[evGW0@r2SCAN] HfO2 (space group Pca21), uniaxial [001] strain of -3%: calculated minimum direct band gap = 6.614 eV; vs measured: unstrained HfO2 (phase not stated): smallest direct gap 5.9 eV
[PET-OMat-S (machine-learned potential)] Nb4GaGeC2 (space group P-6m2): Hill shear modulus = 106.2 GPa, Hill-averaged Young's modulus = 267.2 GPa, C11 = 302.9 GPa, C12 = 104.0 GPa, C13 = 139.3 GPa, C33 = 287.5 GPa